Calculated properties

At the r²SCAN level, Mn3Nb4Ge (No. 139) shows a bulk modulus of 144 GPa.

According to r²SCAN, ScTh2P2ON (No. 160) has a bulk modulus of 126 GPa.

At the r²SCAN level, V6AsP (No. 200) shows a bulk modulus of 216 GPa.

At the r²SCAN level, W2Cr2O9 (No. 167) shows a bulk modulus of 204 GPa.

According to r²SCAN+U, CaMo2O4 (Fd-3m) has a bulk modulus of 148 GPa.

According to r²SCAN, AlZnMn2 (No. 225) has a bulk modulus of 80 GPa.

At the r²SCAN level, Be4Fe8Re3Sc (No. 221) shows a bulk modulus of 152 GPa.

According to r²SCAN+U, CoFeVO5 (C2/c) has a bulk modulus of 134 GPa.

At the r²SCAN+rVV10 level, IrInTe (No. 156) shows a bulk modulus of 59 GPa.

According to r²SCAN, SrOs2As2 (I4/mmm) has a bulk modulus of 90 GPa.

At the r²SCAN level, Mo9Nb4N14 (No. 176) shows a bulk modulus of 310 GPa.

At the r²SCAN level, Ti2P (Pnma) shows a bulk modulus of 162 GPa.

At the r²SCAN level, ZrZnN2 (No. 141) shows a bulk modulus of 179 GPa.

At the r²SCAN level, NbTa2N5 (No. 63) shows a bulk modulus of 253 GPa.

At the GGA-PBEsol level, Sc5Ni2Sb (I4/mcm) shows a bulk modulus of 84 GPa.

At the r²SCAN level, NbMg2N3 (No. 136) shows a bulk modulus of 109 GPa.

At the r²SCAN level, PtNiFe2 (No. 123) shows a bulk modulus of 202 GPa.

At the GGA-PBEsol level, TiNb4Te2Se6 (P63/mmc) shows a bulk modulus of 81 GPa.

At the r²SCAN level, Mn3MoSm2Ge4 (No. 115) shows a bulk modulus of 96 GPa.

According to r²SCAN, BeFeSc4 (No. 10) has a bulk modulus of 66 GPa.

According to r²SCAN, MoMnGe (Pnma) has a bulk modulus of 162 GPa.

At the r²SCAN level, Be3Mn (No. 221) shows a bulk modulus of 123 GPa.

According to r²SCAN+U, Ni2InRuO6 (R3) has a bulk modulus of 189 GPa.

At the r²SCAN level, Cu19Pt6Pd7 (No. 166) shows a bulk modulus of 187 GPa.

According to r²SCAN+U, Ru2Mg2Cu3NaO12 (No. 201) has a bulk modulus of 176 GPa.

At the r²SCAN level, HgBaO2 (No. 140) shows a bulk modulus of 62 GPa.

According to r²SCAN, TaNbIr8 (Amm2) has a bulk modulus of 345 GPa.

According to r²SCAN, WGe2 (I4/mmm) has a bulk modulus of 191 GPa.

According to r²SCAN+U, NiBaTeO6 (No. 149) has a bulk modulus of 106 GPa.

At the r²SCAN+rVV10 level, CdSrK2Sb2 (No. 26) shows a bulk modulus of 27 GPa.

According to r²SCAN, Ca4N2ClF (No. 166) has a bulk modulus of 69 GPa.

At the r²SCAN+U level, NiBa2Te3O12 (No. 166) shows a bulk modulus of 92 GPa.